Computed values

α-Al<sub>2</sub>O<sub>3</sub> (0001) surface after substituting 2 Cl for O at 2.9 per square nanometre, starting from the bare surface, recoil ejection of Cl from the surface, momentum imparted along the outward normal to Cl lying 0.24 Å below the uppermost atom and held to the surface by 2 Cl-Al bonds, 1.37 nm² surface cell at 0 K | RPBE on r2SCAN geometries (remark: not checked against measurements) | single-point removal energy of neutral Cl with no geometry optimization 5.19 eV
reconstructed clean m-HfO<sub>2</sub>(001) surface, subsequently with O exchanged for 2 Cl (2.8 per nm²), recoil ejection of Cl from the surface, momentum imparted along the outward normal to Cl lying 2.26 Å below the uppermost atom and held to the surface by 3 Cl-Hf bonds, 1.06 nm² surface cell at 0 K | HSE06 on r2SCAN geometries (remark: not checked against measurements) | single-point removal energy of neutral Cl with no geometry optimization 5.61 eV
initially clean W(110) with 7.1 F atoms added per nm², recoil ejection of WF from the surface, outward kick normal to the surface on all of WF including shared ligands, 10 W-W, 1 W-F, 1 F-W bonds to the surface, W 1.55 Å below the highest atom, A = 0.85 nm², T = 0 K | PBEsol on r2SCAN geometries (remark: the same calculation in r2SCAN missed its lab check on differences between elements' cohesive energies) | unrelaxed binding energy of WF (cost of removal as a neutral unit, all atoms fixed) 10.97 eV
H-terminated Si(111) (one H per surface Si) after addition of 2.6 HF per nm², recoil ejection of F from the surface, outward normal impulse on an outermost fluorine atom bound to 1 surface silicon atom, 1.15 nm² simulation cell at 0 K | PBEsol on r2SCAN geometries (remark: the same calculation in r2SCAN missed its lab check on differences between elements' cohesive energies) | single-point removal energy of neutral F with no geometry optimization 7.07 eV
rearranged form of bare β-Si3N4(0001), recoil ejection of Si from the surface, kick along the outward normal to the Si atom, which has 3 Si-N bonds to the surface and lies 0.66 Å below the highest atom, 1.50 nm² cell at 0 K | r2SCAN+rVV10 on r2SCAN geometries (remark: not checked against measurements) | single-point removal energy of neutral Si with no geometry optimization 13.30 eV
initially bare Ru(0001), then modified (added Cl: 4.0 per nm²), recoil ejection of RuCl from the surface, kick along the outward normal to the group fragment of 1 Ru and 1 Cl as a whole with ligands that it shared with its neighbours, which has 9 Ru-Ru and 2 Cl-Ru bonds to the surface and whose Ru lies 1.95 Å below the highest atom, 0.76 nm² cell at 0 K | RPBE on r2SCAN geometries (remark: the same calculation in r2SCAN missed its lab check on differences between elements' cohesive energies) | frozen-atom removal energy (to take neutral fragment of 1 Ru and 1 Cl far away with every atom frozen) 7.62 eV
Ir(111), with a quarter layer of O in fcc hollows (2×2), recoil ejection of IrO from the surface, kick along the outward normal to the group IrO as a whole with ligands that it shared with its neighbours, which has 9 Ir-Ir and 2 O-Ir bonds to the surface and whose Ir lies 1.22 Å below the highest atom, 1.02 nm² cell at 0 K | DFT (r2SCAN) (remark: this method missed its lab check on differences between elements' cohesive energies) | unrelaxed binding energy of IrO (cost of removal as a neutral unit, all atoms fixed) 10.00 eV
Ge(100)-(2×1), with one SH and one H on each dimer, and every SH on the same side of the row, recoil ejection of H from the surface, kick along the outward normal to the H atom, which has 1 H-Ge bond to the surface and lies 0.89 Å below the highest atom, 1.28 nm² cell at 0 K | DFT (r2SCAN) (remark: this method missed its lab check on differences between elements' cohesive energies) | single-point removal energy of neutral H with no geometry optimization 3.16 eV
H-terminated Si<sub>0.5</sub>Ge<sub>0.5</sub>(100)-(2×1) (one H per dimer atom), recoil ejection of Ge from the surface, θ = 0° kick along the outward normal to Ge, anchored by 3 Ge-Ge and 1 Ge-Si bonds, 2.66 Å below the highest atom, 1.22 nm² cell, 0 K | r2SCAN+rVV10 on r2SCAN geometries (remark: not checked against measurements) | single-point removal energy of neutral Ge with no geometry optimization 7.96 eV
initially clean Mo(100) with 7.6 Cl atoms added per nm², recoil ejection of MoCl from the surface, outward kick normal to the surface on all of MoCl including shared ligands, 9 Mo-Mo, 1 Mo-Cl, 1 Cl-Mo bonds to the surface, Mo 2.03 Å below the highest atom, A = 0.79 nm², T = 0 K | RPBE on r2SCAN geometries (remark: the same calculation in r2SCAN missed its lab check on differences between elements' cohesive energies) | unrelaxed binding energy of MoCl (cost of removal as a neutral unit, all atoms fixed) 6.80 eV
pristine MgO(100), recoil ejection of O from the surface, outermost O atom held by 5 O-Mg bonds to the surface, recoil direction 50° from the outward normal with random open azimuth, 1.41 nm² cell, 0 K | DFT (r2SCAN) (remark: not checked against measurements) | single-point removal energy of neutral O with no geometry optimization 9.51 eV
α-cristobalite SiO2(101) with 4.9 F per nm², then modified (added HF: 4.9 per nm²), recoil ejection of H from the surface, kick along the outward normal to the H atom and not to its ligands, which has 1 H-F bond to the surface or its ligands and lies 1.16 Å below the highest atom, 1.63 nm² cell at 0 K | PBEsol on r2SCAN geometries (remark: not checked against measurements) | single-point removal energy of neutral H with no geometry optimization 6.56 eV
initially clean Al(111) with 10.9 F atoms added per nm², recoil ejection of AlF from the surface, outward momentum normal to the surface imparted to the entire AlF moiety, attached via 4 Al–F bonds with its Al lying 1.55 Å beneath the topmost atom, 0.83 nm² simulation cell, 0 K | DFT (r2SCAN) (remark: this method missed its lab check on differences between elements' cohesive energies) | unrelaxed binding energy of AlF (cost of removal as a neutral unit, all atoms fixed) 7.79 eV
rearranged form of fluorinated wurtzite ZnO(10-10), with F, recoil ejection of O from the surface, momentum imparted along the outward normal to O lying 1.73 Å below the uppermost atom and held to the surface by 3 O-Zn bonds, 1.34 nm² surface cell at 0 K | r2SCAN+rVV10 on r2SCAN geometries (remark: not checked against measurements) | single-point removal energy of neutral O with no geometry optimization 6.77 eV
initially bare cubic TaN(100), then modified (added F: 2.6 per nm²), recoil ejection of F from the surface, outward normal impulse on an outermost fluorine atom bound to 1 surface tantalum atom, 0.77 nm² simulation cell at 0 K | RPBE on r2SCAN geometries (remark: not checked against measurements) | single-point removal energy of neutral F with no geometry optimization 5.79 eV
bare C54-TiSi2(001), recoil ejection of Ti from the surface, kick along the outward normal to the Ti atom, which has 2 Ti-Ti and 8 Ti-Si bonds to the surface and lies 0.07 Å below the highest atom, 1.57 nm² cell at 0 K | r2SCAN+rVV10 on r2SCAN geometries (remark: not checked against measurements; the free atom's calculated spin isn't the real one's) | single-point removal energy of neutral Ti with no geometry optimization 6.82 eV